DFT results

gaseous ZrCl3(StBu), name: (tert-butanethiolato)trichlorozirconium by B2GP-PLYP-D3(BJ)//ωB97X-D3(BJ) (remark: not checked against measurements) → VIE 9.34 eV, adiabatic ionization energy 8.90 eV, VEA 1.07 eV, electron affinity E(optimized neutral) − E(optimized anion) 1.46 eV, first VDE of the corresponding monoanion 1.73 eV
α-cristobalite SiO2(101) with 4.9 single silanols per nm², C atom (in C7H12HfNO; bonded to 3 H and N; one of 2 alike) of the adsorbed product of the step O-Hf(C5H5)(NMe2)2* + H2O → O-Hf(C5H5)(NMe2)(OH)* + HNMe2 (earlier: HfCp(NMe2)3 binds at O-H and loses NMe2 as HNMe2), coverage 0.61 per nm² by r2SCAN+rVV10 (remark: the product may have lower forms) → minimum C–H bond length 1.09 Å, longest C–H bond 1.10 Å, interatomic distance between bonded C and N atoms 1.46 Å, vertical distance above the highest heavy atom of the adsorbate-free surface 2.7 Å
monoclinic gallia, osmium at the gallium position (OsGa), lowest-energy configuration for each charge state by DD-r2SCAN (remark: not checked against measurements) → relaxation volume in charge state +2 with the Fermi level at the valence band maximum 4.0 Å^3, relaxation volume for q = +2, EF at the CBM 18.3 Å^3
triclinic ordered GeSe0.75S0.25 (P-1), hafnium at the germanium position (HfGe), ordered alloy, Wyckoff site 2i with 1 S and 2 Se neighbors at an average distance of 2.53 Å, chemical potentials of the pure elements by r2SCAN+rVV10 with HSE06 band edges (remark: a lower state may be missing; not checked against measurements) → formation energy ΔEf with the Fermi level at the center of the bandgap -1.00 eV, equilibrium charge state for a mid-gap Fermi level 1 e
CH3C(CH)CHC(CH3)CH2O/Ru(0001) by rev-vdW-DF2 → net adsorbate charge (Bader partitioning of the electron density) -1.06 e, work function change upon adsorption at one adsorbate per 1.02 nm² -1.10 eV, top harmonic vibrational frequency of the adsorbed species 2997 cm⁻¹
W substituting for Al at the Σ5 (310)[001] symmetric tilt grain boundary in CsCl-type RuAl, substituting for Al 3.2 Å from the boundary plane, one solute atom per 0.84 nm² by DFT (r2SCAN) (remark: not checked against measurements) → segregation energy relative to a substitutional site in bulk RuAl (negative = favorable segregation) 0.47 eV
the gas-phase dissociative ionization e⁻ + AgH → Ag⁺ + H + 2 e⁻ by B2GP-PLYP-D3(BJ)//ωB97X-D3(BJ) (remark: not checked against measurements) → thermochemical threshold Eth(0 K) 9.71 eV
HfO2 (Pca21), C on O's site next to Si on Hf's site, in its lowest form at each charge by hybrid DFT (HSE06) (remark: its two charges lie on unlike sites or axes; not checked against measurements) → trap level Et − Ev (+2/+1) 3.22 eV, pressure dependence of the (+2/+1) level above EV, d(ET − EV)/dP -11 meV/GPa, pressure coefficient of EC − ε(+2/+1) 20 meV/GPa
bixbyite indium sesquioxide (Ia-3), carbon at the oxygen position next to aluminum at the indium position (CO–AlIn), charge +4, C1 symmetry, local vibrational mode: the 3rd highest of 7 found about its light atoms by DFT (r2SCAN) (remark: its lab check passed, but had no case like this; further local modes may be missing) → harmonic isotopic shift Δν relative to ¹²C on ¹³C labeling of the defect's C atom -6.6 cm⁻¹
β-silicon nitride, interstitial nitrogen (N_i), spin state with total moment 1 μB for defect charge 0 and 0 μB for defect charge -1, metastable form of the defect at charge -1 by DD-r2SCAN (remark: such values missed their lab check) → full width at half maximum of the emission band at 0 K for electron capture at charge 0 0.70 eV, luminescence band width at 0 K for capture of a hole by the defect with charge -1 0.71 eV
Mo (110), bare, MoCl5 adsorbed on a full inhibitor layer of methanethiol (bound by MeSH → CH3S* + ½ H2; 7.8 per nm²), cell footprint 1.54 nm² by rev-vdW-DF2//r2SCAN+rVV10 (remark: not checked against measurements; the adsorbed precursor is ionized, so this holds only at about one per cell) → E_ads of the molecule (negative = bound) -2.05 eV
dissociation of adsorbed cyclo[C(O)CH2CH2CHCHCH2CH2CH] into cyclo[C(O)CH2CHCHCHCH2CH2CH]* and H* on Cu(111) by r2SCAN+rVV10//rev-vdW-DF2 (remark: not checked against measurements) → ΔrE for separately adsorbed species 0.05 eV
Al adatom on Al-terminated D019 Al3Y(10-11), bulk-truncated surface, most stable termination by DFT (r2SCAN) (remark: not checked against measurements; this ideal face wouldn't be stable in equilibrium) → effective energy of formation at 300 °C with respect to the bulk stoichiometric crystal 0.06 eV
amorphous InGaZnO4 (cooled at 270 K/ps), O atom (bonded to 3 In and 1 Zn; 3.39 Å from the defect) at an O vacancy (charge 0; the missing O was bonded to 2 In and 1 Ga; nearest metals In at 1.7 Å, In at 1.8 Å, Ga at 2.4 Å, Ga at 3.5 Å and In at 3.7 Å) by DFT (r2SCAN) (remark: not checked against measurements; a learned potential made the glass; includes a lasting rearrangement of the glass; with the core hole its sign may differ) → initial-state O 1s binding energy relative to the average for oxygen in the defect-free film 0.23 eV, O 1s binding energy shift in the initial-state approximation, relative to the same atom without the defect 0.08 eV
gaseous Se(CF3)2 by PBE0-D3(BJ) → permanent electric dipole moment 0.99 D, HOMO level -8.08 eV, theoretical ε_LUMO − ε_HOMO 6.72 eV, zero-point vibrational energy (ZPVE) 75.9 kJ mol⁻¹, S°_298 391 J/(mol K), harmonic vibrational frequency of the most intense IR band 1077 cm⁻¹
(11-20)-plane 180° domain wall of wz-Al0.250In0.750N, inversion domain boundary of armchair type, one random atomic arrangement on 240 sites, no configurational averaging by LDA on r2SCAN+rVV10 geometries (remark: not checked against measurements) → γDW 269 mJ/m², mean barrier for uniform one-step translation of the domain wall without kinks or nuclei 267 mJ/m²
a free-standing (0001) film of 7 cation layers cut from wurtzite (P63mc) AlN, bare by r2SCAN+rVV10 (remark: not checked against measurements; it may have no barrier to the lower form; only metastable) → mean bond distance from N to its 3 nearest-neighbor cations at the surface the polarization points away from 1.82 Å, average net Bader charge of N with 3 cation neighbors at the P− surface -2.05 e
MoO2(NH3)Br* → MoO2(NH3)* + Br* on the Mo/N-terminated β-Mo2N(001) surface by RPBE//rev-vdW-DF2 (remark: this method puts whole depositions too far uphill) → ΔrE for separately adsorbed species -0.43 eV
isolated Ru adatom on W(100) by r2SCAN+rVV10 (remark: this method missed its lab check on barriers; the slab's magnetism may be an artefact) → lowest hopping diffusion barrier 1.472 eV, Ed (hopping, second easiest direction) 1.643 eV, energy barrier for the exchange mechanism with a surface atom 1.820 eV
CF2 adsorbed on bare Cu2O(111), coverage 0.81 per nm², intact by ωB97M-V//r2SCAN+rVV10 (remark: not checked against measurements; at best metastable, as a reacted form is lower in r2SCAN+rVV10) → ΔE_ads (negative means binding) -1.32 eV
niobium–bismuth neutral-atom pair in isolation, lowest electronic state found, relative to the separated-atom limit by scalar-relativistic CCSD(T) (remark: not checked against measurements; lacks spin-orbit coupling, which matters here) → two-body interaction energy at 2 Å separation 2.991 eV, two-body interaction energy at 2.2 Å separation -0.692 eV, two-body interaction energy at 2.4 Å separation -2.010 eV
Si(100)-(2×1) with the dangling bond of every dimer atom saturated by one Cl, F atom (bonded to Si of the surface; F-surface Si 1.65 Å) of reacted NF3 (split into N (on Si) and 3 × F (on Si)), coverage = 0.85/nm2 by r2SCAN ΔSCF on r2SCAN+rVV10 geometries (remark: not checked against measurements; other products may be lower) → ΔBE(F 1s) vs. F bonded to N in NF3(g) -3.43 eV, F 1s CLS in the initial-state approximation, relative to F bonded to N in isolated NF3 molecules -0.80 eV, final-state relaxation contribution to the F 1s chemical shift from fluorine bonded to nitrogen in the free NF3 molecule -2.63 eV
O interstitial in amorphous In-Ga-Zn-O (In:Ga:Zn = 1:3:6), at a site where it rests at charge 0 as a peroxide ion, with O bonded to Zn at 2.04 Å, In at 2.27 Å, Zn at 2.34 Å, and O bonded to Zn at 1.99 Å, Zn at 2.12 Å, Fermi level at the conduction band minimum, against ½O2 by hybrid DFT (HSE06) (remark: a learned potential made the glass; not checked against measurements, and a related check on crystals missed; one site in one model) → energy required to form the defect in charge state 0 1.01 eV, energy required to form the defect in charge state -2 -1.13 eV
gas-phase abstraction Ir(MeCp)(cod) + CH3 → Ir(cyclo[CH2CH2CHCHCH2CHCHCH])(MeCp) + CH4, cod: 1,5-cyclooctadiene by PBE0-D3(BJ)//ωB97X-D3(BJ) (remark: the same calculation in ωB97M-V missed its lab check on activation energies) → enthalpy barrier at 298 K with respect to the free reactants on the doublet potential energy surface 20.0 kJ mol⁻¹
Hf(OH)⁻ + OH channel of dissociative attachment to Hf(OH)2 in the gas phase by B2GP-PLYP-D3(BJ)//ωB97X-D3(BJ) (remark: not checked against measurements) → thermochemical threshold Eth(0 K) 5.80 eV
half-Heusler MgCuSb, r2SCAN-relaxed structure by LAK + Boltzmann transport with a constant mean free path (remark: the same calculation in r2SCAN missed its lab check) → apparent carrier concentration from the magnitude of the mean Hall coefficient at 295 K 2.04 ×10²² cm⁻³, μ_Hall/ℓ (T = 295 K, MFP ℓ in nm) 0.602 cm² V⁻¹ s⁻¹
gas-phase ion-pair formation e⁻ + Si(allyl)H3 → Si(allyl)H2⁺ + H⁻ + e⁻ by PBE0-D3(BJ)//ωB97X-D3(BJ) (remark: not checked against measurements) → thermochemical threshold Eth(0 K) 9.60 eV
fluorite-type cobalt disilicide, tin at the cobalt position (SnCo) by DFT (PBEsol) (remark: not checked against measurements) → relaxation volume 19.8 Å^3, slope of the defect formation energy versus biaxial strain in the (001) plane (tensile positive) -187 meV/%, slope of defect formation energy vs. axial tensile strain, uniaxial stress in the [100] direction -58 meV/%
rhombohedral molybdenum(IV) sulfide, indium at the molybdenum position (InMo) by DD-RSH-CAM → nearest-neighbour In–S distance, charge state -3 2.54 Å, displacement of In from the lattice site in charge state -3 0.03 Å
gaseous GeF4(NH3)⁺, doublet, in loosely held pieces, cation of: amminetetrafluorogermanium by ωB97X-D3(BJ) → charge on the Ge atom from Hirshfeld population analysis (HPA) 0.81 e, minimum Hirshfeld charge on a single F atom -0.18 e, highest q_Hirshfeld among the F atoms -0.16 e, net Hirshfeld spin population at the Ge site 0.00, spin population (Hirshfeld) of each fluorine atom 0.00
free-standing wurtzite (P6_3mc) ZnO(11-20) slab with 10 cation layers, oxygen replaced with nitrogen on both faces, 1 × (3 out, 2 in) per face per 29 Å² cell by PBEsol on r2SCAN+rVV10 geometries (remark: not checked against measurements) → surface energy γ (mean of both faces, relative to the crystal and free NH3 and H2O at 0 K) 3.22 J m-2, energy relative to the bulk wurtzite (P63mc) phase and free NH3 and H2O at 0 K 585.6 meV per cation, reaction energy per 3 O replaced by 2 N in the bare film, consuming NH3 and releasing H2O (negative if favorable) 3.955 eV, size of the vacuum-level shift from one face to the other 0.01 eV
wurtzite ZnO containing 50 at.% magnesium relative to total cations, (0001) layer biaxially strained by -3%, one Zn24Mg24O48 quasirandom cell, no configurational averaging by r2SCAN+rVV10 → ECN of Zn 4.0, average first-shell bond length of Zn 1.955 Å, ECN of Mg 4.0, average first-shell bond length of Mg 1.941 Å, ECN of O 4.0, average first-shell bond length of O 1.948 Å